Calculated properties

Compound, System, Theory, Remark, Result
bilayer of WSSe (S-W-Se from the bottom) on MoSSe (Se-Mo-S from the bottom) in AbA BaB stacking, "registry given bottom first, anions in caps, strained to a shared lattice constant a", optB86b-vdW, not checked against measurements, electrostatic potential of the top vacuum region relative to the bottom one 14.4 mV; frequency of the shearing vibration between rigid layers 17.0 cm-1; interlayer breathing mode frequency in the rigid-layer approximation 31.5 cm-1
4-layer stack of InSe in AbbA CaaC AccA CaaC stacking, "stacking listed bottom to top, anions in uppercase", HSE06-D3(BJ) on r²SCAN+rVV10 geometries, not checked against measurements, electrostatic potential of the top vacuum region relative to the bottom one -0.6 mV; out-of-plane 2D polarization (positive upward) -0.005 pC/m
a bilayer of H-WSTe (Te-W-S from the bottom) on MoSe2 in AbA AcA stacking, "sites lettered from the bottom, anions in capitals, strained to a common lattice", rev-vdW-DF2, not checked against measurements, electrostatic potential of the top vacuum region relative to the bottom one -1299.8 mV
"few-layer WS₂ (N = 6, stacking order AbA BcB AbA BcB AbA BcB)", "stacking listed bottom to top, anions in uppercase", HSE06-D3(BJ) on r²SCAN+rVV10 geometries, not checked against measurements, electrostatic potential of the top vacuum region relative to the bottom one -47.0 mV; out-of-plane 2D polarization (positive upward) -0.416 pC/m
3-layer stack of H-MoTe2 in AbA CaC AcA stacking, "stacking listed bottom to top, anions in uppercase", HSE06-D3(BJ) on r²SCAN+rVV10 geometries, not checked against measurements, electrostatic potential of the top vacuum region relative to the bottom one 51.3 mV; out-of-plane 2D polarization (positive upward) 0.454 pC/m
5-layer stack of BN in Ab Ca Ab Ba Ac stacking, "stacking listed bottom to top, anions in uppercase", HSE06-D3(BJ) on r²SCAN+rVV10 geometries, not checked against measurements, electrostatic potential of the top vacuum region relative to the bottom one 118.8 mV; out-of-plane 2D polarization (positive upward) 1.052 pC/m